DFT results

crystal & space group & case & functional & remark & result \\
\hline
additional bismuth atom in the amorphous Ti$_{47}$N$_{33}$O$_{20}$ matrix & - & relaxed from the largest voids, mean over sites & r²SCAN & a learned potential made the glass & net Bader charge on Bi in the relaxed resting position -0.90 e; Bader atomic volume of Bi in the relaxed resting position 32.1 Å^3; local moment on the Bi atom at its resting site 0 μB; nearest-neighbor distance of Bi in the relaxed structure 2.74 Å \\
ZrB$_{2}$ & P6/mmm & point defect Bi$_{\mathrm{Zr}}$ & r²SCAN & - & Bader charge on Bi 0.94 e; magnetic moment on the Bi atom 0 μB; Ω$_{rel}$ 8.2 Å^3; closest Bi-B contact 2.63 Å; closest Bi-Zr contact 3.17 Å \\